Simulation summary

At the r2SCAN level, CdTe (F-43m) with I replacing 1.56% of the Te atoms (2.3×10²⁰ cm⁻³) (neutral dopant in a periodic supercell, lattice parameters fixed at undoped r2SCAN+rVV10 values, -43m site symmetry) (remark: not checked against measurements) shows a mean nearest-neighbour distance of iodine of 3.061 Å, an off-site displacement of the iodine atom of 0.00 Å and a mean bond distance between the atom to be replaced and its first neighbours in the perfect host crystal of 2.822 Å.